Simulation summary

Task: estimate the HSEsol result for Zn5Te4Se [I-4].
Answer: cell volume per atom 26.7 A^3/atom

Task: estimate the r2SCAN+rVV10 result for La3CBi [Pm-3m].
Answer: cell volume per atom 28.1 A^3/atom

Q: What does r2SCAN+rVV10 give for K2Si7As6 [C2/m]?
A: The cell volume per atom is 25.8 A^3/atom.

Task: estimate the r2SCAN+rVV10 result for KBa7Bi2SbTe3 [P2_1/m].
Answer: cell volume per atom 44.4 A^3/atom

Q: What does r2SCAN+rVV10 give for LaTeI [Pnma]?
A: The cell volume per atom is 35.1 A^3/atom.

Task: estimate the r2SCAN result for BaHf2N3 [P6_3/mmc].
Answer: cell volume per atom 14.1 A^3/atom

Task: estimate the r2SCAN result for Zr2Be2Cl [P6_3/mmc].
Answer: cell volume per atom 15.8 A^3/atom

Task: estimate the r2SCANh result for Ca8Ge15OsO40 [Pm].
Answer: cell volume per atom 10.8 A^3/atom

Task: estimate the r2SCAN result for Au3Ge2P4 [C2/c].
Answer: cell volume per atom 19.6 A^3/atom

Task: estimate the r2SCAN+rVV10 result for Ba2Sn2Bi [Cmmm].
Answer: cell volume per atom 36.2 A^3/atom

Q: What does r2SCAN give for SrCaOBrCl [C2/m]?
A: The cell volume per atom is 24.5 A^3/atom.

Task: estimate the r2SCAN result for AlHf6TiN10 [Cm].
Answer: cell volume per atom 11.8 A^3/atom

Task: estimate the r2SCAN+rVV10 result for NaLiSr2Th2Cu5Si5 [R3m].
Answer: cell volume per atom 20.3 A^3/atom

Task: estimate the r2SCAN result for Sr12Bi11Cu12CmS36 [Pm].
Answer: cell volume per atom 22.8 A^3/atom

Q: What does r2SCAN give for Zr2NbC3 [P63/mmc]?
A: The cell volume per atom is 12.4 A^3/atom.

Q: What does r2SCAN give for ZrIr2Zn [C2/m]?
A: The cell volume per atom is 15.6 A^3/atom.

Q: What does r2SCAN+rVV10 give for Ba4PtSe3 [Pm-3m]?
A: The cell volume per atom is 35.1 A^3/atom.

Q: What does r2SCAN+U give for Mg8Ni15CrO24 [Cmm2]?
A: The cell volume per atom is 9.2 A^3/atom.

Task: estimate the r2SCAN result for Ba2RuO6 [Fm-3m].
Answer: cell volume per atom 15.1 A^3/atom

Task: estimate the r2SCAN result for Ni3CoTe8 [P-3m1].
Answer: cell volume per atom 23.6 A^3/atom

Task: estimate the r2SCAN+D4 result for GaAlIr2Te8 [P2/m].
Answer: cell volume per atom 25.4 A^3/atom

Q: What does r2SCAN give for Ti2RuBi [P4/nmm]?
A: The cell volume per atom is 22.3 A^3/atom.

Q: What does r2SCAN give for Ba3Y2H12 [P4/mbm]?
A: The cell volume per atom is 15.4 A^3/atom.

Task: estimate the r2SCAN+U result for Li2FeO2 [C2/m].
Answer: cell volume per atom 8.9 A^3/atom

Q: What does r2SCAN+rVV10 give for PbBiMn2AlO8 [Cm]?
A: The cell volume per atom is 12.5 A^3/atom.

Q: What does r2SCAN give for LiAl3ON3H [C2/m]?
A: The cell volume per atom is 9.9 A^3/atom.

Task: estimate the r2SCAN result for ZrGeO3 [P2_1/c].
Answer: cell volume per atom 14.0 A^3/atom

Q: What does r2SCAN+rVV10 give for Cd2BeTe3 [P2_1/c]?
A: The cell volume per atom is 30.9 A^3/atom.

Task: estimate the r2SCAN result for Pd3Cu21Ag2Au10 [P4/mmm].
Answer: cell volume per atom 13.8 A^3/atom

Task: estimate the PBEsol result for BaCuGeN [P4/nmm].
Answer: cell volume per atom 18.6 A^3/atom

Task: estimate the r2SCAN+U result for Mo3O8 [P2_1/m].
Answer: cell volume per atom 13.0 A^3/atom

Task: estimate the PBEsol result for W3Ir2ZnC [Fd-3m].
Answer: cell volume per atom 13.3 A^3/atom